DFT results

crystal, system, theory, remark, IIR per cell (E ⊥ surface) [km/mol]
H-passivated Si(100)-2×1 surface made up of H–Si–Si–H dimers, "band of the Si-H stretch of SiH bonded to three Si (5 modes per cell) at the reacting site before the step Si-H* + MoCl5 → Si-MoCl4* + HCl, 1.2 nm² cell", r²SCAN+rVV10, "not checked against measurements; this method's intensities are noisy on Si and Ge, and weak ones by twofold or more", 86
α-cristobalite SiO2(101) slab bearing 4.9 NH2 per square nanometer of surface, "band of the Si-N stretch of NH2 bonded to Si (mixed with the motion of the slab's own bonds; 3 modes per cell) at the reacting site before the step N-H* + Hf(NEtMe)4 → N-Hf(NEtMe)3* + HNEtMe, 1.6 nm² cell", PBEsol, not checked against measurements; one of several forms of this termination, 130
β-Si3N4(0001) with 6.0 NH2 and 6.0 NH per nm², "band of the Mo-N stretch of N bonded to Mo and Si (mixed with the twist of NH2 bonded to two Si; one mode per cell) at the reacting site after the step N-H* + MoCl5 → N-MoCl4* + HCl, 1.5 nm² cell", rev-vdW-DF2, not checked against measurements; the product may have lower forms, 170
hydroxylated α-Al2O3(0001) surface with 15.3 bridging OH groups per nm², "band of the bend of OH bonded to two Al (the 3rd highest in wavenumber of 3 such; one mode per cell) at the reacting site before the step O-H* + HfI4 → O-HfI3* + HI, 1.4 nm² cell", PBEsol, "not checked against measurements; less sure, as it couples to atoms that were held", 4.7
AlN(10-10) slab with a single H adsorbed on every top-layer N and a single NH2 on every top-layer Al, "band of the antisymmetric Al-N stretch of NH bonded to three Al (mixed with the skeletal bend at NH bonded to three Al; skeletal bend at Al bonded to four N; 9 modes per cell), 0.9 nm² cell", PBEsol, not checked against measurements, 5.2